First-principles data

Calculations on the reaction MoO2Cl2 → MoO2Cl* + Cl* (dissociative adsorption) on bare GaAs(110) (1.35 nm² cell) with HSE06-D3(BJ)//r2SCAN+rVV10 (remark: r2SCAN+rVV10 missed its lab check on barriers) yield an activation energy with respect to the adsorbed reactant of 0.23 eV, an E$_{TS}$ relative to separated reactants of -1.38 eV and a ΔE‡_rev of 0.61 eV.